{"formula": "In-Ga-Zn oxide (amorphous, 1:2:1 metal atomic ratio)", "case": "Zn atom (bonded to 5 O; to 4 O without the defect; 3.34 Å from the defect) at interstitial H (charge -1; as H on metal; nearest metals Ga at 1.6 Å, Zn at 2.6 Å, Ga at 2.8 Å, Zn at 2.9 Å and In at 3.0 Å)", "xc": "LAK on r2SCAN geometries", "remark": "such values missed their lab check; a learned potential made the glass; usually not the lowest form at this charge; includes a lasting rearrangement of the glass", "quadrupole coupling C_Q of ⁶⁷Zn [MHz]": 20.1}